Q: What does HISS give for Sc on Si's site next to a vacancy of Si in 4H-SiC in P63mc (on the hexagonal site of Si and the quasi-cubic site of Si, net spin 3 μB at charge -2 and 2 μB at charge -3) (remark: the same atoms are lower as another defect; the spin is unsure; the pair isn't bound at some charges; from an extrapolated curve; such barriers missed their lab check, and real ones can be far lower)?
A: The ΔE_b for electron capture, q = -2 (classical, from potential energy curves along the configuration coordinate) is 0.03 eV.

Q: What does r²SCAN with HSE06 band edges give for vanadium (V, which isn't a vacancy) on Ga's site in Ga3AlP4 in P-43m (an ordered alloy, in the growth that favours it most, with chemical potentials relative to the elements of -1.02 eV for V and -0.22 eV for Ga) (remark: not checked against measurements)?
A: The formation energy at the VBM for charge state +1 is 1.39 eV, the formation energy at the VBM for charge state 0 is 1.52 eV, the formation energy at the VBM for charge state -1 is 3.33 eV, the formation energy at the VBM for charge state -2 is 5.94 eV and the ΔH_f (E_F = E_VBM + E_g/2) is 1.52 eV.

Task: estimate the DFT-r2SCAN result for cation-codoped polar orthorhombic HfO₂ containing La (6.25% of cation sites) and V (6.25% of cation sites) (stress-free, one quasi-random Hf28La2V2O64 cell, single domain, axis 1 the long one and 3 along the polarization as counted from fluorite) (remark: not checked against measurements; uncertain, as one strain is very soft; functionals disagree widely).
Answer: d33 0.5 pm/V

Q: What does r²SCAN ΔSCF give for an In atom (neighbours O at 2.12, 2.17, 2.17, 2.21 and 2.36 Å; H at 1.92 Å; nearest metal In at 3.14 Å; 1.92 Å from the defect) at an O vacancy holding one H (charge +1; as H on metal; the missing O was bonded to 3 In and 1 Zn; nearest metals In at 2.1 Å, In at 2.2 Å, Zn at 2.6 Å, In at 2.7 Å and Zn at 2.9 Å) in amorphous phase of In-Ga-Zn-O with 3:1:1 cation stoichiometry (remark: not checked against measurements; a learned potential made the glass; without the cell's charged background, about 0.2 eV higher per unit of positive charge)?
A: The In 3d core-level binding energy shift relative to the In average in the defect-free film is 0.08 eV.

Task: estimate the optB88-vdW//rev-vdW-DF2 result for the HCOO adsorbate on Rh(211) with an existing adlayer of 1.7 C5H4Me per nm² (1.78 nm² cell) (remark: the same calculation in rev-vdW-DF2 missed its lab check on clean surfaces; the layer has a lower arrangement that the search missed).
Answer: formation energy relative to H₂O(g), CH₄(g) and H₂(g) 0.40 eV

Q: What does PBEsol on r²SCAN geometries give for Nb on Si's site in WSi2 in I4/mmm (rich limits set by the pure elements or spontaneous vacancies, ignoring other compounds) (remark: not checked against measurements; may not be converged with the cell's size)?
A: The defect formation energy of dissolved Nb, W-rich chemical potentials, bulk Nb reference is 2.26 eV and the defect formation energy of dissolved Nb, Si-rich chemical potentials, bulk Nb reference is 2.93 eV.

Task: estimate the rev-vdW-DF2 result for the band of the in-plane vibration of H bonded to three Mo (mixed with the up-and-down vibration of H bonded to three Mo; the higher in wavenumber of 2 such; one mode per cell) at the reacting site before the step OMe* + H* → MeOH (earlier: MeOH dissociates at a bond to H) on bare Mo(110) surface (1.1 nm² cell) (remark: not checked against measurements).
Answer: I_IR per cell (E ⊥ surface) 0.3 km/mol

Task: estimate the optB88-vdW//rev-vdW-DF2 result for MeCp adsorbed on Al-terminated D023-ZrAl3(110) (remark: the same calculation in rev-vdW-DF2 missed its lab check).
Answer: formation energy relative to CH₄(g) and H₂(g) 5.22 eV

Task: estimate the harmonic transition-state theory on rev-vdW-DF2 result for the reaction Ru(cymene)(chd)* → Ru(cymene)* + chd* on Ru(10-15) precovered with 5.9 CO per nm² (1.69 nm² cell, chd: 1,3-cyclohexadiene, cymene: p-cymene) (remark: this method missed its lab check on clean surfaces' barriers; any barrier to entering the layer is left out; may be too fast, as any rise to the separated fragments isn't counted).
Answer: log10(reaction probability per collision from the gas) at 300 °C, site blocking by the layer ignored 0.0

Q: What does DFT-HSE06 give for a complex of Ga-site Ca and Ga-site Be (Ca_Ga–Be_Ga) in Ga1 N1 (net spin 1 μB at charge -1 and 0 μB at charge -2) (remark: the pair isn't bound at some charges; such energies were too low in their lab check)?
A: The vertical emission energy for recombination of a conduction band electron with the defect in charge state -1 is 1.12 eV, the E_abs for electron photoemission to the conduction band from q = -2 (vertical) is 2.43 eV, the vertical luminescence energy for valence-band hole capture, initial defect charge -2 is 0.78 eV and the vertical optical ionization energy, hole to the valence band, initial charge state -1 is 2.09 eV.

Q: What does LC-ωPBE-D3(BJ)/SMD//B3LYP-D4 give for the aqueous reaction H2O + Al(OH)2(NHAlCl2(H2O))(H2O) → Al(OH)2(NH2)(H2O) + AlCl2(OH)(H2O) (undissociated molecules at 1 mol/L in pure water, no explicit solvent) (remark: checked against only a few measurements)?
A: The ΔG_rxn at 25 °C is -22.8 kJ mol⁻¹.

Task: estimate the transition-state theory with Eckart tunneling on PW6B95-D3(BJ)//ωB97X-D3(BJ) result for the gas-phase proton-transfer reaction SiH₂Br₂ + H₂ → SiH₃Br + HBr (remark: the same calculation in ωB97M-V missed its lab check on rates).
Answer: log₁₀ of the second-order rate constant (cm³ molecule⁻¹ s⁻¹) in the infinite-pressure limit at 100 °C -40.2, log₁₀ of the second-order rate constant (cm³ molecule⁻¹ s⁻¹) in the infinite-pressure limit at 200 °C -34.2, log₁₀ of the second-order rate constant (cm³ molecule⁻¹ s⁻¹) in the infinite-pressure limit at 300 °C -30.2 and log₁₀ of the second-order rate constant (cm³ molecule⁻¹ s⁻¹) in the infinite-pressure limit at 400 °C -27.4

Q: What does rev-vdW-DF2 give for the reaction Al(dmap)I* → AlI* + dmap* on Al-terminated Ni2Al3(10-11) (dmap: 1-dimethylamino-2-propoxide) (remark: this method missed its lab check; DFT didn't follow the whole path)?
A: The activation barrier relative to the adsorbed reactant is 0.93 eV.

Q: What does DFT-HSE06 give for a complex of Al-site Mg and O-site C (Mg_Al–C_O) in corundum (Al₂O₃) (charge -1, spin 1, about C1 symmetry, nucleus: O with 4 Al at 1.85 to 2.00 Å, 2.66 Å from the atom with the most spin)?
A: The ¹⁷O HFC principal value A_ii (lowest in magnitude) is -6.35 MHz, the ¹⁷O principal hyperfine coupling constant (middle by magnitude) is -6.56 MHz, the largest-magnitude principal value of the ¹⁷O hyperfine tensor is -17.3 MHz and the core spin-polarisation contribution to A_iso(¹⁷O) is 2.67 MHz.

Task: estimate the r²SCAN on HSE06 geometries result for Cr on B's site in BN in F-43m (charge 0, spin 3/2, about C2v symmetry).
Answer: total spin-up minus spin-down population of the B atoms 0.21 electrons, total spin-up minus spin-down population of the Cr atoms 2.57 electrons and total spin-up minus spin-down population of the N atoms 0.22 electrons

Q: What does r²SCAN+rVV10 give for the reaction Ge-O + HBr → Ge-Br + H-O of one molecule with one Ge-O bond in GeO₂ in the amorphous state (at one 1.75 Å bond picked as typical, with the attacked Ge bonded to 4 O, and the leaving O to 2 Ge at an angle of 135° to the bond, in the product) (remark: a learned potential made the glass; the attacked bond doesn't fully break)?
A: The net atomic charge on the attacked Ge (Bader) is 2.34 e, the net atomic charge of the leaving O from Bader analysis is -1.26 e, the Bader effective charge of the Br atom originating from the molecule is -0.41 e and the Bader charge on the transferred H atom is 0.65 e.